DFT results

Pd3In2 (P63/mmc); DFT (r2SCAN); plasma energy: 3.37 eV; rms electron group velocity at EF: 5.48 ×10⁵ m/s; resistivity–mean free path product (ρλ): 25.7 ×10⁻¹⁶ Ω m²; ωp,min: 3.00 eV; max. plasma freq.: 4.01 eV; ρλ product along the best axis: 20.1 ×10⁻¹⁶ Ω m²